{"formula": "Cu3Ir4O12", "sg": "Im-3", "case": "(310) surface", "xc": "RPBE", "DFT-RPBE adsorption energy E_ads of H [eV]": -1.30}
{"formula": "Na2LiSb (sodium lithium antimonide)", "sg": "F-43m", "xc": "r2SCAN+rVV10", "volume [Å³/atom]": 23}
{"formula": "TaSi2N4", "sg": "P6_3/mmc", "case": "non-spin-polarized", "xc": "r²SCAN", "volume [Å³/atom]": 11}
{"formula": "intermetallic Hf2Pd4Pt9", "sg": "Cmmm", "xc": "r²SCAN", "magnetic moment per atom [μB per atom]": 0.0}
{"formula": "Ba4Sn3O10", "sg": "Cmce", "xc": "r²SCAN", "density [g/cm³]": 6.37, "energy above the lowest-energy combination of other phases [meV per atom]": 80, "cohesive energy (E_coh) [eV/atom]": 5.17}
{"formula": "intermetallic NaTi2Ta4Bi2", "sg": "I4/mmm", "case": "(001) facet", "xc": "r²SCAN", "remark": "on (001), next to Bi and Na", "dissociative adsorption barrier of gas-phase H2 (r2SCAN) [eV]": 1.62, "ETS(H2 dissociation, r²SCAN) [eV]": 1.62, "r2SCAN final-state (FS) energy of H2 split into neighbouring adsorbates [eV]": 1.41}
{"formula": "Ba3SnS5 (barium tin sulfide)", "sg": "Pnma", "xc": "HSE", "calculated lowest direct bandgap [eV]": 3.06, "calculated energy gap including spin-orbit interaction [eV]": 3.05}
{"formula": "CmHf6TaO16", "sg": "P1", "xc": "HSE", "calculated bandgap [eV]": 5.0}
{"formula": "Cr3Si2O8", "sg": "Cmce", "xc": "HSE", "formation energy per atom [eV/atom]": -2.4}
{"formula": "LuY9Co8Al6", "sg": "Pm", "case": "neutral Y vacancy, Y-rich", "xc": "r²SCAN", "E_f [eV]": 0.7}
{"formula": "Mg7Be16Sb2Te23", "sg": "P1", "xc": "HSEsol", "calculated energy gap including spin-orbit interaction [eV]": 1.11, "density [g/cm³]": 4.75, "energy above the lowest-energy combination of other phases [meV per atom]": 103}
{"formula": "AlNbO3 (aluminum niobium oxide)", "sg": "Cm", "case": "hydrogen interstitial (H_i)", "xc": "r2SCAN, against HSE06's band edges", "EC − ED [eV]": 0.97, "acceptor ionisation energy (EA − EV) [eV]": 1.35, "distance of the deepest charge transition level from the closer band edge [eV]": 0.97, "ΔE_form(H_i, q = +1) at the VBM [eV]": 0.89}
{"formula": "Ti6WN8 (titanium tungsten nitride)", "sg": "Fm-3m", "xc": "r²SCAN", "formation energy per atom [eV/atom]": -1.6}
{"formula": "Mg7SnTe8 (magnesium tin telluride)", "sg": "F-43m", "xc": "r²SCAN", "formation energy per atom [eV/atom]": -0.9}
{"formula": "Ag2CrGe8Te11", "sg": "P1", "xc": "r²SCAN", "density [g/cm³]": 6.44, "energy above the lowest-energy combination of other phases [meV per atom]": 69, "cohesive energy (E_coh) [eV/atom]": 3.02, "DOS at the Fermi level [per eV per atom]": 0.28}
{"formula": "Ti5CuSb3", "sg": "P63/mcm", "case": "face: (0 0 1)", "xc": "PBEsol, with faces that a learned potential relaxed and DFT didn't", "E_form of a 5 nm particle from MLFF-relaxed slabs not re-relaxed in DFT [eV/atom]": -0.345}
{"formula": "B2 NiAl", "sg": "Pm-3m", "xc": "r²SCAN", "formation energy per atom [eV/atom]": -0.7, "experiment": "formation enthalpy = -28.3 kcal/mol (CsCl type, 298 K)"}
{"formula": "intermetallic Ti5Ga2", "sg": "P2_1/m", "case": "(112) facet", "xc": "GGA-PBEsol", "vacuum work function [eV]": 4.1}
{"formula": "MgCo2Al6O12 (magnesium cobalt aluminum oxide)", "sg": "I4_1/amd", "xc": "r2SCAN+U", "bulk modulus K [GPa]": 208}
{"formula": "BaBe4SnO7 (barium beryllium tin oxide)", "sg": "P6_3mc", "xc": "r2SCAN+rVV10", "density [g/cm³]": 5.48, "energy above the lowest-energy combination of other phases [meV per atom]": -8, "cohesive energy (E_coh) [eV/atom]": 6.02}
{"formula": "ScAlP2 (scandium aluminum phosphide)", "sg": "P3m1", "xc": "r²SCAN", "formation energy per atom [eV/atom]": -1.0}
{"formula": "Li4CaO3", "sg": "R-3m", "xc": "r²SCAN", "magnetic moment per atom [μB per atom]": 0.0}
{"formula": "CaNb3C3 (calcium niobium carbide)", "sg": "I4_132", "xc": "r²SCAN", "magnetic moment per atom [μB per atom]": 0.0}
{"formula": "zinc-blende InAs", "sg": "F-43m", "xc": "HSEsol", "magnetic moment per atom [μB per atom]": 0.0}